DFT results

crystal, system, functional, remark, electron affinity (EA) [eV]
GaS, sheet, HSE06@PBE, -, 3.47
Pb2 Se1 Te1, atomically thin sheet, r²SCAN, doubtful, 3.20
Mg1 O1, atomically thin sheet, r2SCAN+D3(BJ), -, 1.65
Mo1 S1 Se1, atomically thin sheet, PBE, doubtful, 4.50